According to HSE06 on r2SCAN geometries, an O atom (bonded to 2 Ga and 1 Zn; 3.30 Å from the defect) at interstitial H (charge +1; as a hydroxyl; nearest metals Zn at 2.2 Å, Zn at 2.4 Å, In at 2.5 Å, Ga at 2.7 Å and Ga at 2.8 Å) in amorphous InGaZnO₄ (remark: such values missed their lab check; a learned potential made the glass) has a NQCC C_Q for ¹⁷O of 6.39 MHz.